{"formula": "gas-phase dissociation WCp(NO) → W(NO) + Cp", "xc": "PBE0-D3(BJ)//ωB97X-D3(BJ)", "remark": "not checked against measurements; a ground state's spin is unsure", "bond dissociation energy at 0 K [eV]": 4.17}
{"formula": "cleavage of the FeBr₂–O bond in gas-phase FeOBr₂", "xc": "CCSD(T)//ωB97X-D3(BJ)", "remark": "not checked against measurements; some of this molecule's thresholds have a large triples correction", "bond dissociation energy at 0 K [eV]": 2.51}
{"formula": "the gas-phase dissociation Se(iPr) → Se + iPr", "xc": "r2SCAN-D4//ωB97X-D3(BJ)", "remark": "not checked against measurements", "bond dissociation energy at 0 K [eV]": 2.44}
{"formula": "gas-phase dissociation ZnMeCl → ZnMe + Cl", "xc": "PBE0-D3(BJ)//ωB97X-D3(BJ)", "remark": "not checked against measurements", "bond dissociation energy at 0 K [eV]": 4.62}
{"formula": "the gas-phase dissociation SeF6 → SeF5 + F", "xc": "B2GP-PLYP-D3(BJ)//ωB97X-D3(BJ)", "remark": "not checked against measurements", "bond dissociation energy at 0 K [eV]": 3.64}
{"formula": "the gas-phase dissociation GeFI2 → GeI2 + F", "xc": "r2SCAN-D4//ωB97X-D3(BJ)", "remark": "not checked against measurements", "bond dissociation energy at 0 K [eV]": 3.60}
{"formula": "gas-phase dissociation i-C3F7CN → CF3CF(CF2)CN + F", "case": "parent molecule: heptafluoroisobutyronitrile", "xc": "PBE0-D3(BJ)//ωB97X-D3(BJ)", "remark": "not checked against measurements", "bond dissociation energy at 0 K [eV]": 5.11}
{"formula": "CF₃COOH(g) dissociating to CF₃CO(g) and OH(g)", "case": "parent molecule: trifluoroacetic acid", "xc": "r2SCAN-D4//ωB97X-D3(BJ)", "remark": "not checked against measurements", "bond dissociation energy at 0 K [eV]": 4.56}